{"formula": "zirconium(IV) carbide", "sg": "Fm-3m", "case": "vacancy-assisted Au migration, replacing zirconium, with a zirconium-site vacancy as its partner", "xc": "optB86b-vdW on r2SCAN geometries", "remark": "the same calculation in r2SCAN missed its lab check; an upper bound; a lower path may be missing", "Q at fixed vacancy concentration [eV]": 2.10}
{"formula": "IrAl", "sg": "Pm-3m", "case": "vacancy-assisted K migration, replacing aluminum, with an aluminum-site vacancy as its partner", "xc": "RPBE on r2SCAN geometries", "remark": "the same calculation in r2SCAN missed its lab check; may not be converged with the cell's size; an upper bound", "Q at fixed vacancy concentration [eV]": 2.26}
{"formula": "ZrB2", "sg": "P6/mmm", "case": "Au migration by the vacancy mechanism, on Zr's site, paired with a vacancy of Zr", "xc": "RPBE on r2SCAN geometries", "remark": "the same calculation in r2SCAN missed its lab check; may not be converged with the cell's size", "Q at fixed vacancy concentration [eV]": 4.07}
{"formula": "moly disilicide", "sg": "I4/mmm", "case": "vacancy-assisted Fe migration, replacing molybdenum, with a molybdenum-site vacancy as its partner", "xc": "RPBE on r2SCAN geometries", "remark": "the same calculation in r2SCAN missed its lab check; may not be converged with the cell's size; an upper bound", "Q at fixed vacancy concentration [eV]": 5.65}
{"formula": "titanium disilicide", "sg": "Cmcm", "case": "vacancy-assisted Rh migration, Ti-site substitution plus Ti vacancy, a < c < b cell convention", "xc": "PBEsol on r2SCAN geometries", "remark": "the same calculation in r2SCAN missed its lab check", "Q at fixed vacancy concentration [eV]": 4.17}
{"formula": "ZrSi2", "sg": "Cmcm", "case": "Ni migration by the vacancy mechanism, on Si's site, paired with a vacancy of Si, axes c < a < b", "xc": "r2SCAN", "remark": "this method missed its lab check", "Q at fixed vacancy concentration [eV]": 1.41}
{"formula": "titanium(IV) carbide", "sg": "Fm-3m", "case": "vacancy-assisted Ge migration, replacing carbon, with a carbon-site vacancy as its partner", "xc": "optB86b-vdW on r2SCAN geometries", "remark": "the same calculation in r2SCAN missed its lab check", "Q at fixed vacancy concentration [eV]": 2.57}
{"formula": "niobium(III) nitride", "sg": "P-6m2", "case": "vacancy-assisted Zn migration, replacing nitrogen, with a nitrogen-site vacancy as its partner", "xc": "PBEsol on r2SCAN geometries", "remark": "the same calculation in r2SCAN missed its lab check", "Q at fixed vacancy concentration [eV]": 2.21}